With r²SCAN+rVV10//rev-vdW-DF2, we obtain for loss of one I atom from adsorbed AlH(CH<sub>3</sub>)<sub>2</sub>I to the surface, forming AlH(CH<sub>3</sub>)<sub>2</sub>* and I*, on Al-terminated CuAl<sub>2</sub>(001) (θ phase) (remark: the same calculation in rev-vdW-DF2 missed its lab check; the top lies below the separated reactants or products) an activation barrier from the adsorbed reactant of -0.11 eV. With optB88-vdW//rev-vdW-DF2, we obtain for CH<sub>2</sub>NH<sub>2</sub>* → CH<sub>2</sub>* + NH<sub>2</sub>* over the Si-terminated (011) facet of IrSi (b < a < c) (remark: the same calculation in rev-vdW-DF2 missed its lab check) an activation barrier from the adsorbed reactant of 0.65 eV. Calculations on the reaction Ru(CH3)Cp(CO)* → Ru(CH3)(Cp)* + CO* on Ru(0001) with rev-vdW-DF2 (remark: this method missed its lab check) yield an activation barrier from the adsorbed reactant of 0.21 eV. With rev-vdW-DF2, we obtain for the reaction H2O* → OH* + H* on Ni/Si-terminated NiSi(111) (remark: this method missed its lab check) an activation barrier from the adsorbed reactant of 0.28 eV and an energy of the transition state relative to the gas-phase reactant of -0.31 eV. Calculations on SiF<sub>2</sub>* → SiF* + F* on Mo(321) with RPBE//rev-vdW-DF2 yield an activation barrier from the adsorbed reactant of 0.13 eV and an energy of the transition state relative to the gas-phase reactant of -2.26 eV. Calculations on splitting of chemisorbed SiH<sub>2</sub>Cl<sub>2</sub> into adsorbed SiH<sub>2</sub>Cl and a chlorine adatom on Si-terminated Mo<sub>3</sub>Si(110) with r²SCAN+rVV10//rev-vdW-DF2 (remark: the same calculation in rev-vdW-DF2 missed its lab check) yield an activation barrier from the adsorbed reactant of 0.32 eV and an energy of the transition state relative to the gas-phase reactant of -1.35 eV. With r²SCAN+rVV10//rev-vdW-DF2, we obtain for splitting of chemisorbed CH<sub>3</sub>C(CH<sub>3</sub>)NCHC into adsorbed CH<sub>3</sub>C(CH<sub>2</sub>)NCHC and a hydrogen adatom on Si-terminated CoSi<sub>2</sub>(111) (remark: the same calculation in rev-vdW-DF2 missed its lab check) an activation barrier from the adsorbed reactant of 0.78 eV. Calculations on AlH(CH<sub>3</sub>)Cl* ⟶ AlH(CH<sub>3</sub>)* + Cl* at the Al-terminated (110) facet of γ-phase TiAl with optB88-vdW//rev-vdW-DF2 (remark: the same calculation in rev-vdW-DF2 missed its lab check) yield an activation barrier from the adsorbed reactant of 0.23 eV and an energy of the transition state relative to the gas-phase reactant of -1.53 eV. Calculations on NHN* → NH* + N* on Ir(111) with optB88-vdW//rev-vdW-DF2 (remark: the same calculation in rev-vdW-DF2 missed its lab check) yield an activation barrier from the adsorbed reactant of 1.25 eV. With rev-vdW-DF2, we obtain for the reaction Ti(NH)Cl2* → Ti(HCl)NCl* on N/Ti-terminated TiN(100) (remark: this method missed its lab check) an activation barrier from the adsorbed reactant of 3.01 eV. With rev-vdW-DF2, we obtain for H<sub>2</sub>_ads → 2 H_ads on Rh(111) (preadsorbed acac, 2.5 nm⁻²) (1.57 nm² cell, acac: acetylacetonate) (remark: this method missed its lab check on clean surfaces' barriers) an activation barrier from the adsorbed reactant of 0.05 eV, a reverse activation barrier from the separately adsorbed products of 0.35 eV and an energy of the transition state relative to the gas-phase reactant of -0.30 eV. With RPBE//rev-vdW-DF2, we obtain for dissociation of adsorbed SiFI3 into SiFI2* and I* on Si-terminated t-MoSi2(112) (tetragonal) (remark: an adsorbate has partly split) an activation barrier from the adsorbed reactant of 0.02 eV. With r²SCAN+rVV10//rev-vdW-DF2, we obtain for the reaction cyclo[CCHCHCHCH]* → CHCHCHCHC* on W(110) (remark: the same calculation in rev-vdW-DF2 missed its lab check) an activation barrier from the adsorbed reactant of 0.45 eV. Calculations on hydrogen transfer from adsorbed Ta(NH<sub>2</sub>)Cl<sub>2</sub> to the N-terminated ε-TaN(10-11) surface to form adsorbed Ta(NH)Cl<sub>2</sub> with RPBE//rev-vdW-DF2 yield an activation barrier from the adsorbed reactant of 1.13 eV. With optB88-vdW//rev-vdW-DF2, we obtain for the dissociation of adsorbed SiHCH3 into adsorbed SiCH3 and H on Co(0001) (remark: the same calculation in rev-vdW-DF2 missed its lab check) an activation barrier from the adsorbed reactant of 0.01 eV. With optB88-vdW//rev-vdW-DF2, we obtain for splitting of chemisorbed CH<sub>2</sub>NH<sub>2</sub> into adsorbed CHNH<sub>2</sub> and a hydrogen adatom on Al-terminated Al<sub>3</sub>Ti(110) (remark: the same calculation in rev-vdW-DF2 missed its lab check) an activation barrier from the adsorbed reactant of 1.06 eV.